DFT results

Crystal  Space group  System  Theory  Remark  Result
Hg4Mg2Se5Te  #156  -  r2SCAN  -  frequency of the lowest Γ-point optical mode (negative values denote imaginary frequencies) 15.76 cm-1
ScPt2Zn  I4/mmm  -  r2SCAN  -  frequency of the lowest Γ-point optical mode (negative values denote imaginary frequencies) 99.64 cm-1
KRbS  #216  -  PBEsol  -  frequency of the lowest Γ-point optical mode (negative values denote imaginary frequencies) 104.0 cm-1; mean clamped-ion dielectric constant 3.220; κ_l,avg (300 K) 1.947 W m⁻¹ K⁻¹; average lattice thermal conductivity of the isotopically pure crystal at room temperature 1.952 W m⁻¹ K⁻¹; mean long-wavelength refractive index 1.794; linear birefringence (e-ray index minus o-ray index) 0.000
AuCuIn4Sc6  #139  ε_biax = +1.5% in the (001) plane  r2SCAN  -  frequency of the lowest Γ-point optical mode (negative values denote imaginary frequencies) -44.04 cm-1
GaAl3P3Sb  Cm  -  r2SCAN  -  frequency of the lowest Γ-point optical mode (negative values denote imaginary frequencies) 66.72 cm-1
NiW  #123  -  LDA  -  frequency of the lowest Γ-point optical mode (negative values denote imaginary frequencies) 177.1 cm-1
CHfNb  #160  using the TiNbC cell parameters  PET-OMAD-S (machine-learned potential)  -  frequency of the lowest Γ-point optical mode (negative values denote imaginary frequencies) 179.9 cm-1
Ti4ZrN4  I4/m  -  r2SCAN  -  frequency of the lowest Γ-point optical mode (negative values denote imaginary frequencies) 184.9 cm-1
Pb2Sn2Te5Zn  #44  -  r2SCAN  -  frequency of the lowest Γ-point optical mode (negative values denote imaginary frequencies) -99.95 cm-1
HgPbS2  #115  under 2 GPa pressure  N12  -  frequency of the lowest Γ-point optical mode (negative values denote imaginary frequencies) 24.09 cm-1
Hf3S2Se3Te  #156  ε_biax = -0.8% in the (0001) plane  rVV10  -  frequency of the lowest Γ-point optical mode (negative values denote imaginary frequencies) 17.61 cm-1
CoCu4Sn  #216  -  HSEsol  not the ground state  frequency of the lowest Γ-point optical mode (negative values denote imaginary frequencies) -150.0 cm-1